Mo(110), with half a layer of O in threefold hollows (2×1), surface Mo atom (bonded to O and 10 Mo, and to 2 F of the adsorbate; 1.1 Å below the adsorbate-free surface's top heavy atom) beside reacted ClF3 (split into Cl (on Mo) and 3 × F (on Mo)), coverage 0.89 per nm² by r2SCAN+rVV10 (remark: other products may be lower) -> bonded Mo–O distance 2.07 Å, shortest Mo-Mo bond distance 2.66 Å, d_max(Mo–Mo) 3.21 Å, min. Mo-F bond length (F in adsorbate) 2.11 Å, max. Mo-F bond length (substrate-adsorbate) 2.14 Å
adsorbate-free Rh (111) facet, Mo atom (in Cl2MoO; bonded to O and 2 Cl, and to 2 Rh of the surface) of reacted MoOCl4 (split into Cl2MoO (on Rh) and 2 × Cl (on Rh)), coverage 1.01 per nm² by r2SCAN+rVV10 (remark: other products may be lower) -> bonded Mo–O distance 1.74 Å, minimum bond distance r_min(Mo–Cl) 2.27 Å, distance from Mo to its farthest bonded Cl neighbor 2.35 Å, length of the shortest bond from molybdenum to surface rhodium 2.31 Å, maximum Mo–Rh bond distance to the substrate 2.65 Å, z − z(top heavy atom of the adsorbate-free surface) 2.1 Å